At the rev-vdW-DF2 level, an adatom of H on free-standing monolayer MoS2 (2H) under 2% biaxial compression (remark: not checked against measurements) shows a formation enthalpy of the neutral defect with respect to H2(g) of 1.67 eV.